## triclinic Be₈Cd₈Sn₁₆BiP₃₁ [P1, No. 1], anion: P
r2SCANh results
reaction energy for hydrolysis to PH₃: -2.30 eV per H₂O